Simulation summary

Calculations on the silicon-vacancy pair (SiZn–VZn) in ZnO (lowest formation energy configuration for each q) with HSEsol (remark: not checked against measurements) yield a lowest principal elastic dipole moment at charge +2 and EF = Ev (positive sign: defect expands the lattice) of 1.0 eV, an elastic dipole P_mid (intermediate eigenvalue, positive for outward expansion of the crystal), charge +2, EF = VBM of 2.9 eV and a maximum principal elastic dipole, charge +2, EF − E_VBM = 0 (positive for expansion) of 4.6 eV.
Calculations on the first transition state in the aqueous cleavage of the Si-O bond of Si(OSiH3)2(OH)-OSiH3 (a cluster model of SiO2) by water (helped by acetic acid) (3 further explicit waters, etchant at 1 mol/L, associative path; at this point: Si-O forms) with ωB97M-V/SMD//B3LYP-D4 yield a Si-O WBO (bond to leaving group) of 0.60, a partial charge on the central Si from IAO population analysis of 1.88 e, an IAO charge q(O) of the leaving atom of -1.00 e and a Wiberg bond order of the Si–O bond being formed of 0.23.
Calculations on molybdenum on the hafnium site (MoHf) in m-HfO₂ with r²SCAN with HSE06 band edges (remark: less sure for a partly filled d or f shell; a charge may not be stable; the host's gap may be too narrow) yield a (−1/−4) thermodynamic transition level above the valence band edge of 5.50 eV and a (−1/−4) thermodynamic transition level below the conduction band edge of 0.18 eV.
Calculations on the reaction of adsorbed Al(N(CH₃)₂) with adsorbed H to form adsorbed Al and adsorbed HN(CH₃)₂ on the Al/Co-terminated CoAl(110) surface with RPBE//rev-vdW-DF2 (remark: this method puts whole depositions too far uphill) yield a reaction energy relative to isolated adsorbed species, without coadsorbate interactions of 1.37 eV.
Calculations on the mean line of the regular N atoms inside the electrode in a stack of TaN(001)–amorphous SiO₂–TaN(001) junction with O added at an areal density of 4.0 nm⁻² with r²SCAN ΔSCF (remark: one small model of the interface) yield a N 1s BE (vs. EF, calibrated to one measured line) of 398.04 eV.
Calculations on the gas-phase reaction Al(OiPr)3 + NH3 → Al(NH2)(OiPr)2 + iPrOH with PBE0-D3(BJ) yield an imaginary frequency of the transition state (absolute value) of 969 cm-1, a N-H distance of the breaking bond at the TS of 1.413 Å, an Al-O distance of the breaking bond at the TS of 1.874 Å, an O···H separation in the TS structure for the nascent bond of 1.143 Å and an Al···N separation in the TS structure for the nascent bond of 1.901 Å.
Calculations on the tellurium-fluorine pair (Te_Si–Fᵢ) in Si (lowest formation energy configuration for each q) with DFT-HSE06 (remark: unreliable, as a carrier is only weakly bound; a charge isn't stable at this strain) yield a (+1/0) charge transition level above the VBM at -1.5% hydrostatic volume change of 1.128 eV, a (+1/0) charge transition level above the VBM at +1.5% hydrostatic volume change of 1.164 eV, an Ev-referenced +1/0 charge-state transition energy at -2% biaxial strain in the (001) plane, most favourable orientation of 0.967 eV, an Ev-referenced +1/0 charge-state transition energy at +2% biaxial strain in the (001) plane, most favourable orientation of 0.919 eV, a Fermi level above EV at which the stable charge state changes between +1 and 0, for the lowest-energy defect orientation at -1% strain under uniaxial stress along [110] of 1.053 eV and a Fermi level above EV at which the stable charge state changes between +1 and 0, for the lowest-energy defect orientation at +1% strain under uniaxial stress along [110] of 1.078 eV.
Calculations on L12 Al₃Lu in Pm-3m (r²SCAN geometry) with LAK yield a ballistic-limit conductance per cross-sectional area, current crossing the (001) plane of 0.572 ×10¹⁵ S/m², a ballistic-limit conductance per cross-sectional area, current crossing the (110) plane of 0.566 ×10¹⁵ S/m² and a ballistic-limit conductance per cross-sectional area, current crossing the (111) plane of 0.541 ×10¹⁵ S/m².
Calculations on gaseous Ir(allyl)(CO)2 (name: (allyl)dicarbonyliridium) with binary-encounter-Bethe (BEB) theory on Hartree-Fock orbitals with an ωB97M-V threshold (remark: not checked against measurements; Hartree-Fock's electronic state may differ from DFT's) yield a σ_max (total electron-impact ionization) of 18.2 Å² and an incident electron energy at maximum ionization cross section of 81 eV.
With rev-vdW-DF2//r²SCAN+rVV10, we obtain for the reaction CoCp(CO)2 → Co(C5H5)(CO)* + CO (CoCp(CO)2 = dicarbonyl(cyclopentadienyl)cobalt) on a-Al₂O₃ with an OH site density of 7.2 sites/nm² (surface cell area 1.11 nm²) (remark: not checked against measurements; one patch of a glass that a learned potential made; the slab has a lower form) a reaction energy to the adsorbed products, relative to the separated reactants of 0.62 eV, a ΔE_rxn (separated reactants → separated products) of 0.86 eV and a desorption energy of the gaseous by-product of 0.24 eV.
Calculations on boron on the silicon site (BSi) in beta-Si₃N₄ with DD-RSH-CAM (remark: this method missed its lab check on levels) yield a ZPL of the conduction-band-to-defect transition (initial charge state 0) of 5.31 eV, a reorganisation energy λ for electron capture by a centre of charge 0 of 1.07 eV, a mean phonon energy ħω for electron capture at q = 0 of 92 meV, a lower bound on the Huang–Rhys factor S for electron capture in charge state 0 of 11.7, a classical nonradiative multiphonon (NMP) barrier for electron capture in charge state 0 of 4.18 eV and an Eem (radiative e⁻ capture, initial charge 0) of 4.24 eV.
Calculations on the reaction Mo(EtCp)2* + O* → Mo(cyclo[C(CH2CH2)CHCHCHCH])(EtCp)* + OH* on Mo(110) with rev-vdW-DF2 (remark: this method puts whole depositions too far uphill) yield a reaction energy relative to isolated adsorbed species, without coadsorbate interactions of 0.68 eV.
With DFT-r2SCAN, we obtain for a regular Hf-O bond near the interface of monoclinic HfO2(001) on amorphous SiO2 (0.3 Å into the monoclinic HfO2 from interface 1, total charge 0, reaction: Hf-O + H2O → Hf-OH + H-O) (remark: one path at one site in one model; only H's modes are counted; not checked against measurements) a ΔZPE of the forward barrier for H of -0.156 eV, a change in forward barrier height due to zero-point energy, deuterated of -0.110 eV, a ZPVE correction to the reverse reaction barrier with H of -0.136 eV, a ΔE_ZPE,rev (D) of -0.096 eV, a ZPE(final state) − ZPE(initial state), H isotope of -0.020 eV and a reaction-energy shift from zero-point motion for ²H of -0.014 eV.
Calculations on cyclopentadiene on the Ir(111) surface with optB88-vdW//rev-vdW-DF2 (remark: the same calculation in rev-vdW-DF2 missed its lab check) yield an adsorption energy E_ads (negative = bound) of -2.35 eV and an energy of formation from CH₄(g) and H₂(g) of 3.62 eV.
Calculations on electron-impact cracking of CHF₂CN gas to CHFCN⁺ + F + 2e⁻ (parent molecule: difluoroacetonitrile) with CCSD(T)//ωB97X-D3(BJ) yield a thermochemical threshold at 0 K of 14.39 eV.
Calculations on interstitial nitrogen (Nᵢ) in monoclinic ZrO₂ in P2₁/c (charge -2, spin 1/2, about C1 symmetry, nucleus: Zr with 7 O at 2.10 to 2.44 Å and 1 N at 2.17 Å, 2.17 Å from the atom with the most spin) with r²SCAN on HSE06 geometries (remark: this charge is never the stable one; the isotropic part is numerically unsure by about 3 MHz; the isotropic part lacks core polarization; in a test radical the isotropic part was over 25% off the all-electron value) yield an a_iso(⁹¹Zr) of 8.54 MHz.
Calculations on an O atom (bonded to 2 In and 2 Ga at 1.87 to 2.34 Å) in low-density amorphous InGaZnO₄ (5.53 g/cm³) (quenched structure 2, no defects) with r²SCAN with semicore states (remark: such values missed their lab check; a learned potential made the glass) yield an electric quadrupole coupling constant C_Q of the O-17 nucleus of 2.91 MHz.
Calculations on an O atom (bonded to 2 In and 2 Zn; 2.91 Å from the defect) at an O vacancy (charge 0; the missing O was bonded to 1 In, 1 Ga and 2 Zn; nearest metals Ga at 1.6 Å, Zn at 1.7 Å, In at 2.4 Å, Zn at 2.6 Å and Zn at 3.3 Å) in non-crystalline In–Ga–Zn oxide with [In]:[Ga]:[Zn] = 1:1:4 with LAK on r²SCAN geometries (remark: such values missed their lab check; a learned potential made the glass) yield an electric quadrupole coupling constant C_Q of the O-17 nucleus of 3.28 MHz.
Calculations on the O-site F dopant in amorphous InGaZnO (In/Ga/Zn = 3/2/1) (in place of an O atom that was bonded to Ga at 1.86 and 1.95 Å and In at 2.15 Å, Fermi level at the bottom of the conduction band, with 1/2 F₂ and 1/2 O₂ as references) with DD-PBE0 (remark: a learned potential made the glass; not checked against measurements; one site in one model; includes a lasting rearrangement of the glass) yield a defect formation energy, q = +1 of -0.71 eV.
With B3LYP-D4/C-PCM, we obtain for the first transition state in the aqueous cleavage of the B-N bond of B(OH)2-NHB(NH2)2 (a cluster model of boron nitride) by HF2⁻ (3 further explicit waters, etchant at 1 mol/L, associative path; at this point: B-F forms) a B–N(leaving group) distance of 1.483 Å, an absolute value of the imaginary frequency of 257 cm-1, a boron–fluorine separation along the forming bond of 2.000 Å and an angle between the incoming and leaving groups at the reaction center of 98 degrees.
With DFT-HSE06, we obtain for one added water molecule (whole or as two hydroxyls) in amorphous In-Zn oxide (In:Zn = 1:3) (at a site beside a void where it rests at charge 0 as two hydroxyls, with O bonded to Zn at 1.96 Å, Zn at 2.08 Å, Zn at 2.48 Å, and O bonded to Zn at 2.07 Å, In at 2.16 Å, Zn at 2.37 Å, Fermi level at the conduction band minimum, against water vapour) (remark: a learned potential made the glass; not checked against measurements, and a related check on crystals missed; without dispersion; one site in one model) a defect formation energy, q = 0 of -0.76 eV.
With DFT-PBEsol, we obtain for sphalerite-structure AlN:(Zn,Ti) with 8.33 at.% Zn and 8.33 at.% Ti relative to all cations (zero stress, one Al₄₀Zn₄Ti₄N₄₈ special quasirandom structure (SQS)) (remark: not checked against measurements) a relative energy with respect to the wurtzite phase of 24.8 meV per formula unit.
With HSE06 on r²SCAN geometries, we obtain for an O atom (bonded to 2 Ga and 2 Zn; 3.47 Å from the defect) at an O vacancy holding one H (charge +1; as H on metal; the missing O was bonded to 2 Ga and 2 Zn; nearest metals Zn at 1.6 Å, Zn at 1.9 Å, Ga at 3.1 Å, Zn at 3.1 Å and Ga at 3.2 Å) in non-crystalline Ga-Zn oxide of metal composition Ga:Zn = 1:1 (remark: such values missed their lab check; a learned potential made the glass; includes a lasting rearrangement of the glass) an electric quadrupole coupling constant C_Q of the O-17 nucleus of -3.50 MHz.
Calculations on the reaction [C5H7O2]* + MoCl5 → Cl* + [C5H7O2]MoCl4* at a full inhibitor layer of acetylacetone (enol) (bound by Hacac → C5H7O2* + ½ H2; 2.7 per nm²) on clean Co(0001) (surface cell area 1.47 nm²) with rev-vdW-DF2//r²SCAN+rVV10 (remark: not checked against measurements; from a constrained structure, not a true saddle; the top may be a constrained point on the way into the layer) yield a transition-state energy referenced to the reactants at infinite separation of 0.37 eV.